Computed values

Q: What does MACE-MPA-0 (machine-learned potential) give for a rocksalt stannous telluride(110) slab (Fm-3m) (9.1 Å film)?
A: The E<sub>surf</sub> is 0.17 J/m2.